| compound | space group | system | method | remark | result | experiment |
|---|---|---|---|---|---|---|
| Ba2PtNi | R3m | neutral nickel vacancy, 28-atom host supercell, chemical potentials taken from the elemental phases | r2SCAN+rVV10 | doubtful: it includes the strain energy of another functional's geometry | defect formation enthalpy ΔH_f 0.14 eV | - |
| hexagonal WSi2 | P6_222 | tungsten-site zirconium, 16.7% Zr-doped | r2SCAN | - | lattice parameter a 4.687 Å; c 6.545 Å; avg. dopant–NN distance (10 neighbors) 2.670 Å; volume change per atom 3.371 % | - |
| CdZn2Te3 | Imm2 | (010) surface, 19.7 Å film | LDA | - | EA 4.31 eV | - |
| TaMo3 | P4/mmm | neutral molybdenum vacancy (next to 4 Mo and 4 Ta), periodic cell with 32 atoms | HSE12 | - | density of states within about 0.4 eV of the Fermi energy 0.463 states/eV per atom | - |
| La3ZnIn2 | P-3m1 | (11-20) surface, 8.1 Å film | PBEsol | - | WF 3.35 eV | - |
| Ni4AgS8 | F-43m | - | PBEsol | - | density of states within about 0.4 eV of the Fermi energy 0.519 states/eV per atom | - |
| ScRhZn4 | F-43m | neutral rhodium vacancy, periodic cell with 24 atoms | r2SCAN+D3(BJ)-ATM | - | highest spin moment of any atom 0.091 μB | - |
| BaMg5Al2 | Immm | barium-site strontium, 12.5% Sr-doped | SOGGA | - | density of states within about 0.4 eV of the Fermi energy 0.433 states/eV per atom | - |
| Li2TiF6 | P-31m | neutral lithium vacancy, 27-atom host supercell, chemical potentials taken from the elemental phases | PBEsol | - | defect formation enthalpy ΔH_f 7.12 eV | - |
| TaNiGa | - | (110) film, ≈12 Å thick, Ga → Al substitution at the outermost Ga sites | r2SCAN | - | WF 4.40 eV | - |
| TiWB2 | Pmc2_1 | neutral titanium antisite on the tungsten site, 32-atom host supercell, chemical potentials taken from the elemental phases | PET-MAD-S 1.6 (machine-learned potential) | - | defect formation enthalpy ΔH_f -0.83 eV | - |
| 2H-MoTe2 | P63/mmc | P substituting for Mo, 1 in 8 | rev-vdW-DF2 | - | lattice parameter a 3.572 Å; c 13.91 Å; avg. dopant–NN distance (6 neighbors) 2.642 Å; volume change per atom 1.013 % | - |
| Mn6BGe2 | P31m | neutral germanium vacancy, 27-atom host supercell, chemical potentials taken from the elemental phases | PET-OMat-S (machine-learned potential) | - | defect formation enthalpy ΔH_f 2.30 eV | - |
| Li2MnTeO6 | C2 | (100) surface plane, thickness t = 9.5 Å | HISS | - | highest spin moment of any atom 2.762 μB | - |
| L12 Pt3Ag | - | silver-site lutetium, 1 in every 8 substituted | PBEsol | doubtful | substitution energy E_sub -3.94 eV | - |
| MnCoGe | P6_3/mmc | (11-20) surface plane, thickness t = 6.0 Å | PBEsol | - | average distance from each atom to its closest neighbor 2.410 Å; film thickness t from the outermost nuclear positions 4.398 Å; separation of the closest pair of atoms 2.335 Å | - |
| MgGeAs2 | I-42d | magnesium-site vanadium, 1 in every 10 substituted | PBEsol | - | net spin magnetization integrated over the cell 3 μB; highest spin moment of any atom 2.099 μB | - |
| NiAs-type MgTe | P6_3/mmc | magnesium-site iron, 1 in every 36 substituted | SCAN+rVV10 | - | net spin magnetization integrated over the cell 4 μB; highest spin moment of any atom 3.420 μB | - |
| MnFe3CoNi | P4mm | (110) surface plane, thickness t = 5.2 Å | r2SCAN | - | density of states within about 0.2 eV of the Fermi energy 0.699 states/eV per atom; spin polarization near the Fermi level -63.16 %; highest spin moment of any atom 3.841 μB | - |
| ScCoCuIn | F-43m | (110) surface plane, thickness t = 4.4 Å | N12 | - | density of states within about 0.2 eV of the Fermi energy 0.759 states/eV per atom; highest spin moment of any atom 0.007 μB | - |
| In2GaPAs2 | Pm | arsenic-site germanium (site 4 of 4), 1 in every 8 substituted | vdW-DF2 | doubtful: it includes the strain energy of another functional's geometry | substitution energy E_sub 0.93 eV | - |
| AgGaSeSO8 | Cm | - | r2SCAN | - | m_e* 0.49 m_0 | - |
| D019 WIr3 | P6_3/mmc | iridium-site nickel, 1 in every 18 substituted | r2SCAN+rVV10 | - | substitution energy E_sub 0.59 eV | - |
| Ag2HgGeSe2Te2 | Fmm2 | (110) surface plane, thickness t = 15.3 Å | r2SCAN | - | average distance from each atom to its closest neighbor 2.539 Å; film thickness t from the outermost nuclear positions 16.06 Å; separation of the closest pair of atoms 2.346 Å | - |
| Ru5Rh7 | P2/m | Au substituting for Rh (next to 5 Rh and 7 Ru), 1 in 14 | MS1 | - | density of states within about 0.4 eV of the Fermi energy 0.989 states/eV per atom | - |
| CoNi2Te2 | Ibam | (010) surface plane, thickness t = 10.4 Å | HSE06 | - | WF 4.56 eV | - |
| CsAcSSe | R3m | (11-20) surface plane, thickness t = 8.9 Å | r2SCAN | - | EA 1.48 eV | - |
| Cs2PdAuO4 | Amm2 | (010) surface plane, thickness t = 13.0 Å | BEEF-vdW | doubtful: it includes the strain energy of another functional's geometry | surface energy σ 0.22 J/m2 | - |
| Cd3MgZn2Se5Te | Cm | - | HSE06 | - | energy of mixing ΔE_mix (reference states: Cd3Zn3Se5Te and Cd3Mg3Se5Te, both in space group Cm) -7.933 meV per atom | - |
| hexagonal VSi2 | - | (11-20) surface plane, thickness t = 9.8 Å | rev-vdW-DF2 | - | WF 4.53 eV | VSi2 (P6222): work function 3.2 eV (298 K) |
| CaAl2Se4 | - | (100) film, around 7 Å in thickness, indices relative to the ordered structure's axes, outermost Se exchanged for Te | HSE06 | - | IP 6.44 eV | - |
| CoPt9Ni2 | P4/mmm | nickel-site zinc, 1 in every 8 substituted | r2SCAN | - | substitution energy E_sub -1.15 eV | - |